Simulation summary

Cr4SiSe8 [F-43m, cubic] | DFT-r2SCAN | principal component of the electric field gradient at the chromium site -0.53 ×10²¹ V/m² | Cr-site field-gradient asymmetry parameter 0.11 | size of the Cr NMR quadrupolar coupling CQ 1.91 MHz | maximum chromium nuclear quadrupole resonance (NQR) frequency 0.958 MHz | principal component of the electric field gradient at the silicon site 0.041 ×10²¹ V/m² | Si-site field-gradient asymmetry parameter 0.00
Co3CrN4 [I-42m, tetragonal] | DFT-r2SCAN | principal component of the electric field gradient at the chromium site 3.05 ×10²¹ V/m² | Cr-site field-gradient asymmetry parameter 0.00 | size of the Cr NMR quadrupolar coupling CQ 11.1 MHz | maximum chromium nuclear quadrupole resonance (NQR) frequency 5.54 MHz | principal component of the electric field gradient at the nitrogen site -1.51 ×10²¹ V/m² | N-site field-gradient asymmetry parameter 0.00
stillwellite-type LBGO [P31, trigonal] | DFT-r2SCAN | principal component of the electric field gradient at the lanthanum site -17.2 ×10²¹ V/m² | La-site field-gradient asymmetry parameter 0.31 | size of the La NMR quadrupolar coupling CQ 85.6 MHz | maximum lanthanum nuclear quadrupole resonance (NQR) frequency 18.2 MHz | principal component of the electric field gradient at the germanium site -10.3 ×10²¹ V/m² | Ge-site field-gradient asymmetry parameter 0.90
HfVO4F [C2/m, monoclinic] | DFT-r2SCAN | principal component of the electric field gradient at the hafnium site 21.7 ×10²¹ V/m² | Hf-site field-gradient asymmetry parameter 0.33 | size of the Hf NMR quadrupolar coupling CQ 1767 MHz | maximum hafnium nuclear quadrupole resonance (NQR) frequency 375 MHz | principal component of the electric field gradient at the vanadium site 5.52 ×10²¹ V/m² | V-site field-gradient asymmetry parameter 0.76
Cr23C6-type Fe23B6 [Fm-3m, cubic] | DFT-r2SCAN | principal component of the electric field gradient at the boron site 0.40 ×10²¹ V/m² | B-site field-gradient asymmetry parameter 0.00 | size of the B NMR quadrupolar coupling CQ 0.389 MHz | maximum boron nuclear quadrupole resonance (NQR) frequency 0.195 MHz
NiPd2Ge4 [R-3m] | DFT-r2SCAN | principal component of the electric field gradient at the nickel site -1.56 ×10²¹ V/m² | Ni-site field-gradient asymmetry parameter 0.00 | size of the Ni NMR quadrupolar coupling CQ 6.11 MHz | maximum nickel nuclear quadrupole resonance (NQR) frequency 3.06 MHz | principal component of the electric field gradient at the palladium site -4.11 ×10²¹ V/m² | Pd-site field-gradient asymmetry parameter 0.00
La2Pd3ZnSi4 [P-4m2] | DFT-r2SCAN | principal component of the electric field gradient at the lanthanum site 5.22 ×10²¹ V/m² | La-site field-gradient asymmetry parameter 0.59 | size of the La NMR quadrupolar coupling CQ 26.0 MHz | maximum lanthanum nuclear quadrupole resonance (NQR) frequency 5.37 MHz | principal component of the electric field gradient at the zinc site -2.80 ×10²¹ V/m² | Zn-site field-gradient asymmetry parameter 0.00
Sr6Te3Se2S [C2/m, monoclinic] | r²SCAN+rVV10 | principal component of the electric field gradient at the selenium site -2.45 ×10²¹ V/m² | Se-site field-gradient asymmetry parameter 0.28 | principal component of the electric field gradient at the sulfur site -1.05 ×10²¹ V/m² | S-site field-gradient asymmetry parameter 0.61 | size of the S NMR quadrupolar coupling CQ 1.76 MHz | maximum sulfur nuclear quadrupole resonance (NQR) frequency 0.936 MHz
FrZnVF6 [Imma, orthorhombic] | r²SCAN+U | principal component of the electric field gradient at the vanadium site -8.58 ×10²¹ V/m² | V-site field-gradient asymmetry parameter 0.10 | size of the V NMR quadrupolar coupling CQ 10.8 MHz | maximum vanadium nuclear quadrupole resonance (NQR) frequency 2.31 MHz
V2RuPt2 [C2/m, monoclinic] | DFT-r2SCAN | principal component of the electric field gradient at the vanadium site 1.32 ×10²¹ V/m² | V-site field-gradient asymmetry parameter 0.15 | size of the V NMR quadrupolar coupling CQ 1.66 MHz | maximum vanadium nuclear quadrupole resonance (NQR) frequency 0.356 MHz | principal component of the electric field gradient at the ruthenium site -7.07 ×10²¹ V/m² | Ru-site field-gradient asymmetry parameter 0.87
Mg3ZnO4 [Pmmm] | DFT-r2SCAN | principal component of the electric field gradient at the zinc site 0.44 ×10²¹ V/m² | Zn-site field-gradient asymmetry parameter 0.63 | size of the Zn NMR quadrupolar coupling CQ 1.31 MHz | maximum zinc nuclear quadrupole resonance (NQR) frequency 0.367 MHz
BaNiGe [P213, cubic] | DFT-r2SCAN | principal component of the electric field gradient at the barium site -5.30 ×10²¹ V/m² | Ba-site field-gradient asymmetry parameter 0.00 | size of the Ba NMR quadrupolar coupling CQ 30.2 MHz | maximum barium nuclear quadrupole resonance (NQR) frequency 15.1 MHz | principal component of the electric field gradient at the nickel site 1.40 ×10²¹ V/m² | Ni-site field-gradient asymmetry parameter 0.00
Ti6Rh2Al [C2/m, monoclinic] | DFT-r2SCAN | principal component of the electric field gradient at the rhodium site 7.51 ×10²¹ V/m² | Rh-site field-gradient asymmetry parameter 0.81 | principal component of the electric field gradient at the aluminum site 1.73 ×10²¹ V/m² | Al-site field-gradient asymmetry parameter 0.81 | size of the Al NMR quadrupolar coupling CQ 6.12 MHz | maximum aluminum nuclear quadrupole resonance (NQR) frequency 1.67 MHz
Cs3Tl2MgBr9 [P-3m1] | r²SCAN+rVV10 | principal component of the electric field gradient at the thallium site 1.61 ×10²¹ V/m² | Tl-site field-gradient asymmetry parameter 0.00 | principal component of the electric field gradient at the magnesium site 0.06 ×10²¹ V/m² | Mg-site field-gradient asymmetry parameter 0.00 | size of the Mg NMR quadrupolar coupling CQ 0.308 MHz | maximum magnesium nuclear quadrupole resonance (NQR) frequency 0.092 MHz
NbV2Mo6 [P-1] | DFT-r2SCAN | principal component of the electric field gradient at the niobium site 2.40 ×10²¹ V/m² | Nb-site field-gradient asymmetry parameter 0.45 | size of the Nb NMR quadrupolar coupling CQ 18.5 MHz | maximum niobium nuclear quadrupole resonance (NQR) frequency 3.04 MHz | principal component of the electric field gradient at the vanadium site 0.39 ×10²¹ V/m² | V-site field-gradient asymmetry parameter 0.47
Rb2Ni2PtSe4 [Fmmm, orthorhombic] | r²SCAN+rVV10 | principal component of the electric field gradient at the rubidium site 2.55 ×10²¹ V/m² | Rb-site field-gradient asymmetry parameter 0.71 | size of the Rb NMR quadrupolar coupling CQ 8.24 MHz | maximum rubidium nuclear quadrupole resonance (NQR) frequency 4.45 MHz | principal component of the electric field gradient at the nickel site -13.0 ×10²¹ V/m² | Ni-site field-gradient asymmetry parameter 0.33